| Formula | Space group | Case | Theory | Computed E_gap (HOMO-LUMO) [eV] |
|---|---|---|---|---|
| MoSeTe | Cm | point defect As(Te) (site 4 of 4), 12.5% As | rev-vdW-DF2 | 0.000 |